r²SCAN gives ordered Ga-for-Mo substitution (1 per 16 Mo sites) in molybdenum in #229 (neutral Mo15Ga cell of symmetry Pm-3m, in tension along [100], other stresses relaxed) a true axial stress σ_t under 1% tensile strain of 3.38 GPa, a true axial stress σ_t under 2.5% tensile strain of 8.09 GPa, a true axial stress σ_t under 5% tensile strain of 15.0 GPa, a true axial stress σ_t under 7.5% tensile strain of 20.3 GPa, a true axial stress σ_t under 10% tensile strain of 24.3 GPa and a true axial stress σ_t under 12.5% tensile strain of 25.7 GPa.